First-principles data

GGA-PBE run on TaSbO5 (I4mm), at 10 GPa finished: volume change = -7.929 %
WC run on ordered Si0.5Ge0.5 (Pmma) finished: calculated VBM–CBM gap = 0.27 eV [observed: Si0.5Ge0.5 (alloy, amorphous): optical gap = 1.43 eV (film, hydrogenated a-Si,Ge:H, about 50 at.% Ge, magnetron sputtered, Tauc plot)]
PET-OMat-S (machine-learned potential) run on tungsten molybdenum oxide W2MoO9 (Cmmm), -1.5% biaxial strain in the (010) plane finished: V/N = 15.1 Å³ per atom
GGA-PBE run on ordered Cd0.5Zn0.5SnSb2 (I-4), -3% uniaxial strain along [100], other dimensions held finished: calculated VBM–CBM gap = 0.00 eV
GGA-PBEsol run on intermetallic LaNi3 (R-3m) (remark: doubtful) finished: DOS near EF (about ±0.4 eV) = 0.820 states/eV per atom
GGA-PBE run on ordered Cd0.5Hg0.5S (P3m1), -2% uniaxial strain along [0001] finished: wavenumber of the lowest-lying optical phonon at the Brillouin zone centre (negative if imaginary) = 28.31 cm⁻¹
rev-vdW-DF2 run on ordered In0.25Ga0.75Se (Cm), -0.8% biaxial strain in the (100) plane finished: V/N = 25.9 Å³ per atom
LDA run on HfMoSe3Te (P3m1) (remark: doubtful: it includes the strain energy of another functional's geometry) finished: ΔHf = -0.72 eV per atom
PBE+U run on La4TlCoO8 (Cmmm) finished: a = 5.941 Å, lattice parameter b = 12.68 Å, c lattice constant = 5.892 Å
GGA-PBEsol run on LiCl (P63mc) finished: wavenumber of the lowest-lying optical phonon at the Brillouin zone centre (negative if imaginary) = 71.33 cm⁻¹
r²SCAN run on cubic BaSnO3 (Pm-3m), +1% uniaxial strain along [001], other dimensions held finished: CBM effective mass = 0.19 mₑ [observed: BaSnO3 (Pm-3m): electron mass = 0.4 m_e (film, 298 K, La-doped, epitaxial on (001) SrTiO3, from thermopower vs carrier density)]
HSEsol run on tungsten molybdenum silicide WMo2Si6 (C222), -1.5% biaxial strain in the (010) plane finished: calculated VBM–CBM gap = 0.39 eV